DFT results

With ωB97M-V//ωB97X-D3(BJ), we obtain for the gas-phase dissociation MgCpCl⁺ → MgCp⁺ + Cl (remark: not checked against measurements) an energy of dissociation at 0 K of 2.61 eV.